{"compound": "CHfNbSn(11-20)", "space_group": "P63mc, #186", "system": "8.1 Å thick film", "method": "r2SCAN meta-GGA", "E_vac − EF [eV]": 3.79}
{"compound": "lead hexafluorozirconate(110)", "space_group": "Cmme, #67", "system": "12.5 Å thick film", "method": "r2SCAN meta-GGA", "VBM depth below vacuum [eV]": 8.80}
{"compound": "double perovskite Ca2CoO6Te(010)", "system": "8.4 Å thick film", "method": "HSE06 hybrid DFT", "max. atomic spin moment ms [Bohr magnetons]": 2.889}
{"compound": "LaRhGa6", "space_group": "P4/mmm", "system": "neutral Rh vacancy, 32-atom cell, from the pure elements", "method": "rev-vdW-DF2", "remark": "doubtful: it includes the strain energy of another functional's geometry", "defect formation enthalpy ΔHf [eV]": 2.07}